{"formula": "Co", "sg": "Fm-3m", "case": "step along [011] on the (100) surface, unreconstructed, one layer high, from the vicinal (7 -1 1) surface with terraces 8.6 Å wide", "xc": "RPBE on rescaled PBEsol geometries", "remark": "such dipoles came out smaller than the few measured ones", "step-edge dipole p_step per unit cell along the step (positive if the work function drops) [D]": 0.043}